{"formula": "a-In–Ga–Zn–O with cation ratio In:Ga:Zn = 2:1:3", "case": "Zn atom (bonded to 4 O; 3.72 Å from the defect) at interstitial H (charge -1; as a hydroxyl; nearest metals Zn at 2.1 Å, Zn at 2.3 Å, Zn at 2.4 Å, In at 2.5 Å and In at 2.7 Å)", "xc": "r2SCAN meta-GGA", "remark": "not checked against measurements; a learned potential made the glass; the structure isn't a minimum in HSE06; metals trap two of the electrons, and in HSE06 such forms are almost never as stable as charge +1; includes a lasting rearrangement of the glass; without the cell's charged background, about 0.2 eV higher per unit of positive charge; with the core hole its sign may differ", "initial-state contribution to the Zn 1s binding energy shift from the average over Zn atoms in the defect-free film [eV]": -0.45, "change in the atom's initial-state Zn 1s binding energy on introducing the defect [eV]": -0.01}
{"formula": "am-InGaZnO4", "case": "Zn atom (bonded to 4 O; 3.92 Å from the defect) at an O vacancy with one H 2.3 Å away (charge +1; as H on metal; the missing O was bonded to 1 In, 1 Ga and 2 Zn; the metals nearest to the vacant site are Ga at 2.0 Å, Zn at 2.2 Å, Zn at 2.4 Å, In at 3.0 Å and Ga at 3.1 Å)", "xc": "r2SCAN meta-GGA", "remark": "not checked against measurements; a learned potential made the glass; without the cell's charged background, about 0.2 eV higher per unit of positive charge; with the core hole its sign may differ", "initial-state contribution to the Zn 1s binding energy shift from the average over Zn atoms in the defect-free film [eV]": -0.02, "change in the atom's initial-state Zn 1s binding energy on introducing the defect [eV]": -0.07}